Simulation summary

- gaseous InHMe⁻, singlet, anion of: hydrido(methyl)indium: ωB97X-D3(BJ) Hirshfeld charge on the In atom -0.28 e, Hirshfeld charge on the lone H on the central In -0.29 e, Hirshfeld charge on the methyl ligand -0.43 e
- gaseous In(vinyl)3, name: trivinylindium: ωB97X-D3(BJ) Hirshfeld charge on the In atom 0.57 e, Hirshfeld charge on each vinyl ligand -0.19 e